Computed values

Ag3As2Cs2Rb (R-3m) by r2SCAN+rVV10 with independent particles and r2SCAN+rVV10's gap, where absorption reaches 1 per μm (remark: by direct transitions alone, 0.26 eV above the indirect gap) => threshold energy hν for an absorption coefficient of 1 per micron 1.90 eV
monoclinic copper germanium sulfide by an independent-particle absorption spectrum (r2SCAN, shifted to HSE06's gap) => threshold energy hν for an absorption coefficient of 1 per micron 1.24 eV, electronic contribution to the relative permittivity at the independent-particle level 9.47, long-wavelength birefringence in the independent-particle approximation 0.116, long-wavelength refractive index (IPA) 3.08, polarization anisotropy of the absorption onset 0.12 eV, theoretical optical absorption edge minus bandgap 0.05 eV